monoclinic In4SnO8 [C2/m], under uniaxial strain of -1.6% in the [001] direction | r²SCAN | V/N 14 Å³ per atom
tetragonal LaTi2GaC [P4/mmm] | HSE (remark: doubtful) | lowest zone-center optical phonon frequency (negative if imaginary) -127.9 cm^-1
hexagonal SrHOI [P6_3mc] | r²SCAN | CBM effective mass 0.36 mₑ
orthorhombic VCu [Pmma] | GGA-PBEsol | heat of formation 0.1 eV atom⁻¹
rhombohedral BaSrLaTaO6 [R3] | r²SCAN | heat of formation -3.4 eV atom⁻¹
orthorhombic CsMgAuSe2 [Cmme] | HSE | calculated band-gap energy 3.1 eV
rhombohedral CuGaSi2O6 [R32] | r²SCAN | V/N 8 Å³ per atom
tetragonal AgCu5 [P4/mmm] | EAM (force field) | elastic modulus C44 70.36 GPa | ν (Hill average) 0.348 | vL (polycrystal) 4.726 km/s | polycrystalline transverse sound velocity 2.282 km/s | elastic Debye temperature θD 326.7 K
monoclinic NaHSe [Cc] | HSE06+BSE | lowest direct exciton binding energy 0.906 eV | lowest optically allowed excitonic transition energy 2.829 eV | index of refraction at 589 nm (excitons included) 1.986
trigonal La2C [P-3m1] | r2SCAN+D3(BJ)-ATM | basal-plane ρλ 24.44 10⁻¹⁶ Ω m² | ρλ product along [001] 26.67 10⁻¹⁶ Ω m²
rhombohedral CdSnTe2 [R-3m], using the PbSnTe2 cell parameters | r²SCAN | density of states N(E) averaged over approximately EF ± 0.2 eV 0.119 states/eV per atom
orthorhombic Ir6Cd3Al2Ga [Cmmm] | r2SCAN+SOC | V/N 15 Å³ per atom